crystal  symmetry  case  theory  remark  result  observed
monoclinic NbW2Si6  C2/m, no. 12  (110) surface, 8.6 Å slab  DFT-PBE  -  calculated E_g 0.00 eV  -
FePS3  -  two-dimensional structure  DFT-PBEsol  -  electron affinity 4.60 eV  -
cubic K4MgNi3F12  Im-3m, no. 229  -  PET-OMat-S+D3(BJ) (machine-learned potential)  not the ground state  bulk modulus B 78 GPa  -
stannite Cu2CoSnS4  -  chromium dopant on a cobalt site, 1 in every 4 substituted  WC  doubtful: it includes the strain energy of another functional's geometry  ΔE_sub -0.16 eV  -
β-Mn2V2O7  C2/m  (110) surface, 15.3 Å film  PBE+U  -  VBM depth below vacuum 5.79 eV  Mn2V2O7 (phase not stated): ionisation energy = 5.5 eV (film, UPS)
monoclinic MgSiO3  C2/m, no. 12  -  RPBE  -  harmonic mean of the directional hole effective masses 2.931 m_e  -
Lu2ScAlO6  R3  -  BLYP  -  average electron effective mass 2.11 m_e  -
CaCuO2  P4/mmm  Bi substituting for Cu, 1 in 8  PET-OMAD-S (machine-learned potential)  -  ΔE_sub 0.62 eV  -
Zr2Ti2NbN5  C2/m  -  PW91  -  density of states within about 0.2 eV of the Fermi energy 0.398 states/eV per atom  -
monoclinic YNbO4  P2/c, no. 13  (001) surface, 7.9 Å slab  DFT-PBEsol  -  electron affinity 3.65 eV  -
monoclinic SiGeN2O  P21, no. 4  (100) surface, 14.3 Å slab  DFT-r2SCAN  -  surface energy σ 1.83 J/m2  -
rhombohedral GeBi2Te4  R-3m, no. 166  neutral interstitial oxygen, 28-site supercell, all Δμ = 0 relative to the elemental phases  rev-vdW-DF2  -  E_f -0.71 eV  -